DFT results

Crystal	Symmetry	System	Functional	Remark	Result	experiment
Zn2Sn3O8	C2/m	-	hybrid DFT (HSE06)	-	theoretical direct gap E$_g$^dir 3.25 eV	-
InAsO$_4$	#14	-	DFT (r2SCAN)	-	lattice contribution to the thermal conductivity along a at 300 K (Boltzmann transport, r2SCAN functional) 8.98 W m⁻¹ K⁻¹; lattice thermal conductivity along the b axis at 300 K (BTE, r2SCAN) 8.80 W m⁻¹ K⁻¹; c-axis phonon thermal conductivity κ$_{ph}$ at T = 300 K (Boltzmann transport equation, r²SCAN meta-GGA) 9.58 W m⁻¹ K⁻¹; r2SCAN BTE mean free path Λ$_{50}$ at 50% thermal conductivity accumulation at 300 K 23.5 nm; r2SCAN-BTE orientationally averaged lattice thermal conductivity at 300 K in the isotopically pure limit 9.52 W m⁻¹ K⁻¹; four-phonon contribution to the total scattering rate of heat-carrying phonons at 300 K (BTE, r2SCAN) 4.3 %	-
La2HfO5	Pnma	-	hybrid DFT (HSE06)	-	theoretical direct gap E$_g$^dir 5.32 eV; theoretical band gap with SOC 5.31 eV; crystal density 7.19 g/cm³; energy above the convex hull of competing phases 27 meV atom⁻¹	-
Cd$_3$Te$_2$S	#156	-	hybrid DFT (HSE06)	-	theoretical VBM–CBM gap 0.99 eV	-
Sr2ErNbO6	P21/c	temperature: 300, mass of: Nb, mass: 180.9	Boltzmann equation in r²SCAN, with Nb's mass set to 180.9	-	directionally averaged κ$_L$ at 300 K from the r2SCAN phonon BTE with one element's mass altered 3.16 W m⁻¹ K⁻¹; largest eigenvalue of κ$_{lat}$ (r2SCAN, phonon BTE, T = 300 K, one element's mass altered) 3.31 W m⁻¹ K⁻¹; minimum over directions of the lattice thermal conductivity κ$_l$ at 300 K from r2SCAN Boltzmann transport with mass substitution on one element 3.09 W m⁻¹ K⁻¹; κ$_{lat}$ anisotropy ratio (max/min) at 300 K from the r2SCAN phonon BTE with mass substitution on a single element 1.07; r2SCAN BTE isotope-pure κ$_{ph}$ at T = 300 K, averaged over directions, with one element assigned a different mass 3.16 W m⁻¹ K⁻¹; mean relative phonon linewidth at 300 K (BTE, r2SCAN, one element's mass changed) 3.30 %	-
Cu$_4$Sc$_3$Si$_4$	#71	-	r²SCAN, with independent particles	-	365 nm k value of the film 2.69; refractive index n of the film at 365 nm 2.59	-
PdBa$_4$O$_6$	#167	-	Boltzmann equation in r²SCAN	-	wave-like tunneling fraction of the lattice thermal conductivity at 300 K from the Boltzmann transport equation with r2SCAN 10.75 %; max-to-min anisotropy ratio of the phonon thermal conductivity at 300 K from r²SCAN BTE calculations 1.23; r2SCAN BTE phonon thermal conductivity κ$_{ph}$ in the direction of poorest heat conduction at 300 K 2.66 W m⁻¹ K⁻¹; r2SCAN Boltzmann-equation mean phonon linewidth relative to frequency at 300 K 2.32 %; mean κ$_{lat}$ at T = 300 K obtained by solving the phonon Boltzmann equation with r2SCAN force constants 2.87 W m⁻¹ K⁻¹	-
Pd7Se4	P21212	-	r²SCAN+rVV10, for the best-conducting or the mean polarisation	above a zero of ε1 at 0.52 eV that is too damped to count	E$_{pl}$ of the lowest plasmon mode (best-conducting or average polarization) 18.11 eV	-
Zr4GaC2	Cmcm	-	DFT (r2SCAN)	-	percentage of the positive CTE contribution offset by negative-Grüneisen modes at 300 K (r2SCAN) 0.00 %; α$_V$/3 at 300 K (r2SCAN, full QHA) 6.6 ppm/K	-
stannite Cu2ZnSiS4	I-42m	-	DFT (r2SCAN)	-	r2SCAN Boltzmann-transport lattice thermal conductivity κ$_l$ along the best-conducting direction at 300 K 7.82 W m⁻¹ K⁻¹	-
zincblende CdS	-	-	r²SCAN+rVV10	-	crystal density 4.80 g/cm³; energy above the convex hull of competing phases -394 meV atom⁻¹; E$_{coh}$ 2.97 eV atom⁻¹	density = 4.82 g/cm³ (cubic); CdS (P63mc): cohesive energy = 2.84 eV per atom (heats of formation)
infinite-layer NiNdO$_2$	-	-	DFT (r2SCAN)	-	shear modulus 82 GPa; E-modulus 211 GPa	-